{"formula": "amorphous InGaZnO4 cooled from the melt at 270 K/ps", "case": "O atom (bonded to 2 In and 1 Ga; 2.89 Å from the defect) at interstitial H (charge -1; as a hydroxyl; nearest metals Zn at 2.5 Å, Ga at 2.6 Å, Zn at 2.6 Å, Ga at 2.8 Å and In at 2.8 Å)", "xc": "r2SCAN meta-GGA", "remark": "not checked against measurements; a learned potential made the glass; it may ionize in a larger cell; metals trap two of the electrons, and in HSE06 such forms are almost never as stable as charge +1; without the cell's charged background, about 0.2 eV higher per unit of positive charge; with the core hole its sign may differ", "initial-state O 1s binding-energy shift (relative to its element's mean in the defect-free film) [eV]": -0.20, "initial-state O 1s binding-energy shift (relative to the same atom without the defect) [eV]": 0.00}
{"formula": "amorphous Ga-Zn oxide (Ga:Zn = 5:1)", "case": "O atom (bonded to 3 Ga and 1 Zn; to 2 Ga and 1 Zn without the defect; 2.98 Å from the defect) at interstitial H (charge -1; as a hydroxyl; nearest metals Ga at 2.3 Å, Zn at 2.4 Å, Ga at 2.5 Å, Ga at 2.6 Å and Ga at 2.7 Å)", "xc": "r2SCAN meta-GGA", "remark": "not checked against measurements; a learned potential made the glass; metals trap two of the electrons, and in HSE06 such forms are almost never as stable as charge +1; includes a lasting rearrangement of the glass; without the cell's charged background, about 0.2 eV higher per unit of positive charge; with the core hole its sign may differ", "initial-state O 1s binding-energy shift (relative to its element's mean in the defect-free film) [eV]": 0.12, "initial-state O 1s binding-energy shift (relative to the same atom without the defect) [eV]": -0.07}